DFT results

When HfSe in P63/mmc is calculated with PET-OMat-S (machine-learned potential), the cell volume per atom is 19.3 A^3/atom.
When tetragonal Sc-Rh-Au compound ScRhAu2 in I4/mmm is calculated with r2SCAN, the cell volume per atom is 16.6 A^3/atom.